Calculated properties

Q: What does r²SCAN+rVV10 give for Ba₂AuHfSe₅ [Cmc2₁]?
A: The cell volume per atom is 28 Å3/atom.

Task: estimate the r²SCAN+U shifted to the HSE06 gap result for PbZnNiO₄ [Imma].
Answer: index of refraction for a-polarized light (589 nm) 2.27, refractive index n along [010] at λ = 589 nm 2.27 and refractive index at 589 nm for light polarized along c 2.35